First-principles data

Formula	System	Method	Remark	Result
the gas-phase oxidative addition Ir(EtCp)(CO) + CH3OH → IrH(CH3O)(EtCp)(CO)	-	transition-state theory with Eckart tunneling on r2SCAN-D4//ωB97X-D3(BJ)	the same calculation in ωB97M-V missed its lab check on rates; needs a change of spin, so may be far slower; overstated, as the saddle lies below the reactants; may be far slower at low pressure; a path in another spin may be far faster; strong spin-orbit coupling is left out	log10 of the rate constant in cm³ molecule⁻¹ s⁻¹ (100 °C, singlet path, high-pressure limit) -9.5; log10 of the rate constant in cm³ molecule⁻¹ s⁻¹ (200 °C, singlet path, high-pressure limit) -10.4; log10 of the rate constant in cm³ molecule⁻¹ s⁻¹ (300 °C, singlet path, high-pressure limit) -11.2; log10 of the rate constant in cm³ molecule⁻¹ s⁻¹ (400 °C, singlet path, high-pressure limit) -11.8
the gas-phase protolysis WF3I3 + HI → WF2I4 + HF	-	transition-state theory with Eckart tunneling on PBE0-D3(BJ)//ωB97X-D3(BJ)	the same calculation in ωB97M-V missed its lab check on rates	log10 of the rate constant in cm³ molecule⁻¹ s⁻¹ (100 °C, high-pressure limit) -24.6; log10 of the rate constant in cm³ molecule⁻¹ s⁻¹ (200 °C, high-pressure limit) -22.4; log10 of the rate constant in cm³ molecule⁻¹ s⁻¹ (300 °C, high-pressure limit) -21.0; log10 of the rate constant in cm³ molecule⁻¹ s⁻¹ (400 °C, high-pressure limit) -20.0
homogeneous gas-phase protolytic reaction between Si(CH3)4 and N2H4 producing Si(CH3)3(NHNH2) and CH4	-	transition-state theory with Eckart tunneling on PBE0-D3(BJ)//ωB97X-D3(BJ)	the same calculation in ωB97M-V missed its lab check on rates	log10 of the rate constant in cm³ molecule⁻¹ s⁻¹ (100 °C, high-pressure limit) -42.0; log10 of the rate constant in cm³ molecule⁻¹ s⁻¹ (200 °C, high-pressure limit) -36.0; log10 of the rate constant in cm³ molecule⁻¹ s⁻¹ (300 °C, high-pressure limit) -32.1; log10 of the rate constant in cm³ molecule⁻¹ s⁻¹ (400 °C, high-pressure limit) -29.3
metathesis reaction TaH2I3 + AlH3 → TaH3I2 + AlH2I in the gas phase	-	transition-state theory with Eckart tunneling on r2SCAN-D4//ωB97X-D3(BJ)	not checked against measurements; in ωB97M-V at 300 °C it's limited by collisions, so only an upper bound; overstated, as the saddle lies below the reactants; the pair may be trapped as a complex	log10 of the rate constant in cm³ molecule⁻¹ s⁻¹ (100 °C, high-pressure limit) -9.5; log10 of the rate constant in cm³ molecule⁻¹ s⁻¹ (200 °C, high-pressure limit) -9.4; log10 of the rate constant in cm³ molecule⁻¹ s⁻¹ (300 °C, high-pressure limit) -9.3; log10 of the rate constant in cm³ molecule⁻¹ s⁻¹ (400 °C, high-pressure limit) -9.3
the gas-phase protolysis Al(CH3)2Cl + HBr → Al(CH3)BrCl + CH4	-	transition-state theory with Eckart tunneling on ωB97M-V//ωB97X-D3(BJ)	this method missed its lab check on rates	log10 of the rate constant in cm³ molecule⁻¹ s⁻¹ (100 °C, high-pressure limit) -15.1; log10 of the rate constant in cm³ molecule⁻¹ s⁻¹ (200 °C, high-pressure limit) -14.7; log10 of the rate constant in cm³ molecule⁻¹ s⁻¹ (300 °C, high-pressure limit) -14.4; log10 of the rate constant in cm³ molecule⁻¹ s⁻¹ (400 °C, high-pressure limit) -14.1
homogeneous gas-phase protolytic reaction between Pt(CH3)2(CO)2 and HI producing Pt(CH3)I(CO)2 and CH4	-	transition-state theory with Eckart tunneling on CCSD(T)//ωB97X-D3(BJ)	the same calculation in ωB97M-V missed its lab check on rates; its basis overbinds saddles with such heavy atoms, so the barrier is probably too low	log10 of the rate constant in cm³ molecule⁻¹ s⁻¹ (100 °C, high-pressure limit) -21.7; log10 of the rate constant in cm³ molecule⁻¹ s⁻¹ (200 °C, high-pressure limit) -20.0; log10 of the rate constant in cm³ molecule⁻¹ s⁻¹ (300 °C, high-pressure limit) -18.9; log10 of the rate constant in cm³ molecule⁻¹ s⁻¹ (400 °C, high-pressure limit) -18.1
vapor-phase conversion of Sn(CH3)4 to Sn(N(CH3)2)(CH3)3 by ligand exchange with SiH3N(CH3)2 (byproduct SiH3CH3)	-	transition-state theory with Eckart tunneling on PBE0-D3(BJ)//ωB97X-D3(BJ)	not checked against measurements	log10 of the rate constant in cm³ molecule⁻¹ s⁻¹ (100 °C, high-pressure limit) -39.2; log10 of the rate constant in cm³ molecule⁻¹ s⁻¹ (200 °C, high-pressure limit) -34.3; log10 of the rate constant in cm³ molecule⁻¹ s⁻¹ (300 °C, high-pressure limit) -31.1; log10 of the rate constant in cm³ molecule⁻¹ s⁻¹ (400 °C, high-pressure limit) -28.8
gas-phase ligand exchange Rh(MeCp)(chd) + AlCl3 → Rh(chd)Cl + Al(MeCp)Cl2	chd: 1,3-cyclohexadiene	transition-state theory with Eckart tunneling on ωB97M-V//ωB97X-D3(BJ)	not checked against measurements; in ωB97M-V at 300 °C it's limited by the products' separation, so only an upper bound; one step's saddle wasn't found in DFT; overstated, as the saddle lies below the reactants	log10 of the rate constant in cm³ molecule⁻¹ s⁻¹ (100 °C, high-pressure limit) -27.8; log10 of the rate constant in cm³ molecule⁻¹ s⁻¹ (200 °C, high-pressure limit) -23.7; log10 of the rate constant in cm³ molecule⁻¹ s⁻¹ (300 °C, high-pressure limit) -21.1; log10 of the rate constant in cm³ molecule⁻¹ s⁻¹ (400 °C, high-pressure limit) -19.2
gas-phase ligand exchange CoCl2 + Al(N(CH3)2)3 → Co(N(CH3)2)Cl + Al(N(CH3)2)2Cl	-	transition-state theory with Eckart tunneling on PW6B95-D3(BJ)//ωB97X-D3(BJ)	not checked against measurements; in ωB97M-V at 300 °C it's limited by collisions, so only an upper bound; part of the path wasn't followed, so the barrier may be higher; overstated, as the saddle lies below the reactants; the pair may be trapped as a complex	log10 of the rate constant in cm³ molecule⁻¹ s⁻¹ (100 °C, high-pressure limit) -9.6; log10 of the rate constant in cm³ molecule⁻¹ s⁻¹ (200 °C, high-pressure limit) -9.5; log10 of the rate constant in cm³ molecule⁻¹ s⁻¹ (300 °C, high-pressure limit) -9.5; log10 of the rate constant in cm³ molecule⁻¹ s⁻¹ (400 °C, high-pressure limit) -9.5
protonolysis reaction AlCl3 + CH3C(O)OH → Al(CH3C(O)O)Cl2 + HCl in the gas phase	-	transition-state theory with Eckart tunneling on ωB97M-V//ωB97X-D3(BJ)	this method missed its lab check on rates; overstated, as the saddle lies below the reactants	log10 of the rate constant in cm³ molecule⁻¹ s⁻¹ (100 °C, high-pressure limit) -9.7; log10 of the rate constant in cm³ molecule⁻¹ s⁻¹ (200 °C, high-pressure limit) -10.4; log10 of the rate constant in cm³ molecule⁻¹ s⁻¹ (300 °C, high-pressure limit) -11.0; log10 of the rate constant in cm³ molecule⁻¹ s⁻¹ (400 °C, high-pressure limit) -11.4
metathesis reaction RuOF4 + SiH2Cl2 → RuH(O)F3 + SiHCl2F in the gas phase	-	transition-state theory with Eckart tunneling on PW6B95-D3(BJ)//ωB97X-D3(BJ)	not checked against measurements	log10 of the rate constant in cm³ molecule⁻¹ s⁻¹ (100 °C, high-pressure limit) -21.0; log10 of the rate constant in cm³ molecule⁻¹ s⁻¹ (200 °C, high-pressure limit) -19.7; log10 of the rate constant in cm³ molecule⁻¹ s⁻¹ (300 °C, high-pressure limit) -18.8; log10 of the rate constant in cm³ molecule⁻¹ s⁻¹ (400 °C, high-pressure limit) -18.2
gas-phase protolysis TaH3Cp2 + HCl → TaH3CpCl + CpH	-	transition-state theory with Eckart tunneling on PBE0-D3(BJ)//ωB97X-D3(BJ)	the same calculation in ωB97M-V missed its lab check on rates	log10 of the rate constant in cm³ molecule⁻¹ s⁻¹ (100 °C, high-pressure limit) -35.1; log10 of the rate constant in cm³ molecule⁻¹ s⁻¹ (200 °C, high-pressure limit) -30.4; log10 of the rate constant in cm³ molecule⁻¹ s⁻¹ (300 °C, high-pressure limit) -27.3; log10 of the rate constant in cm³ molecule⁻¹ s⁻¹ (400 °C, high-pressure limit) -25.1